DFT results

When one He atom in hydrogenated amorphous carbon (a-C:H) with 36% H (modelled as C96H54) (at one cell's lowest site, centred 2.48 Å from the nearest atom of the undisturbed glass, closest contact He to H 2.50 Å) is calculated with r2SCAN on r2SCAN+rVV10 geometries (remark: not checked against measurements; the glass is a bond-switching model), the insertion energy (from the gas phase, negative when bound) is 0.03 eV.

When an isolated pair of neutral P and Rb atoms (lowest electronic state found, relative to the separate atoms) is calculated with scalar-relativistic Hartree-Fock (remark: not checked against measurements), the V(r = 1.1 Å) is 83.24 eV, the V(r = 1.2 Å) is 56.32 eV, the V(r = 1.3 Å) is 38.23 eV, the V(r = 1.4 Å) is 26.24 eV, the V(r = 1.5 Å) is 18.34 eV and the V(r = 1.6 Å) is 13.12 eV.

We ran PBE0-D3(BJ)//ωB97X-D3(BJ) on electron-impact cracking of InHI gas to InH⁺ + I + 2e⁻ (remark: not checked against measurements) and found that its E_th (thermochemical, 0 K) is 9.66 eV.

We ran ωB97X-D3(BJ) on gaseous GeCl3(dmae) (name: trichloro(2-dimethylaminoethoxy)germane) and found that its Hirshfeld charge q(Ge) is 0.45 e, its lowest net atomic charge on Cl from Hirshfeld population analysis is -0.21 e, its most positive chlorine Hirshfeld atomic charge is -0.15 e and its Hirshfeld charge on the 2-dimethylaminoethoxo ligand is 0.05 e.